Calculated properties

[r2SCAN] c-Si, pair made of an Au substitutional and an interstitial C atom, net magnetization 1 μB (q = 0), 0 μB (q = -1) (remark: the spin is unsure; the same atoms are lower as another defect; may be a broken-symmetry spin state; such values missed their lab check): emission width at 0 K (electron capture at charge 0) = 0.09 eV, emission width at 0 K (hole capture at charge -1) = 0.08 eV
[DD-r2SCAN] monoclinic HfO2 in P21/c, no. 14, pair made of Ti substituting for Hf and an interstitial H atom, net spin moment: 0 μB for charge -1, 1 μB for charge -2, metastable defect configuration for charge -1 (remark: one charge is never the lowest (negative U); the pair isn't bound at some charges; the host also self-traps holes; such values missed their lab check): emission width at 0 K (hole capture at charge -2) = 0.56 eV